Computed values

NbIr2Rh in P4/mmm, Ta substituting for Nb, 12.5% Ta | r2SCAN | DOS near EF (about ±0.4 eV) 0.426 states/eV per atom
ZrRhAl5 in No. 123, v_Rh⁰, 28 atoms per supercell | HSE06 | DOS near EF (about ±0.4 eV) 0.267 states/eV per atom
Y8Si3Te3Se in R-3m, neutral Si vacancy, 30-atom cell | PBEsol | DOS near EF (about ±0.4 eV) 0.494 states/eV per atom
Pd4AuIn3 in P4/mmm, neutral In vacancy (site 3 of 3), 32-atom cell | HSE06 | DOS near EF (about ±0.4 eV) 0.313 states/eV per atom
PuRu2Si2 in No. 139 | PBEsol | DOS near EF (about ±0.4 eV) 1.752 states/eV per atom | degree of spin polarisation around EF 69.25 % | maximum spin magnetic moment on a single atom 4.838 Bohr magnetons
Hf5Si3 in No. 193, Bi_Si, 1 of 12 replaced | PBEsol | DOS near EF (about ±0.4 eV) 0.518 states/eV per atom
Mg2AgPd3Zn2 in No. 69 | r2SCAN (remark: doubtful: it relaxed to a cell whose proportions differ from the given one's by over 8%) | DOS near EF (about ±0.4 eV) 0.336 states/eV per atom | highest Gamma-point phonon wavenumber of the calculated cell 303.6 cm⁻¹ | MgAg2Zn–MgPd2Zn mixing energy (P4/mmm endmembers as reference) 20.78 meV/atom
CaLaAuGe in No. 216, B_i⁰, 32 atoms per supercell | PBEsol | DOS near EF (about ±0.4 eV) 0.411 states/eV per atom